First-principles data

## OH adsorbed on AlN(0001), with OH on three in four of the top Al atoms and H2O on the rest, coverage 1.00 per nm², reacted: OH2 (with H from the surface, unbound)
r²SCAN+rVV10 results
remark: the slab has an unscreened polarization field; the surface is metastable, as it has a lower form
summed Bader charge over the original adsorbate atoms: -0.23 e
adsorption-induced vacuum level shift: 0.24 eV
absolute value of the Hirshfeld magnetic moment on the adsorbate: 0.58 Bohr magnetons